First-principles data

crystal; space group; theory; theoretical band gap [eV]
trigonal MgLaCuP2; P3m1; DFT-PBEsol; 0.47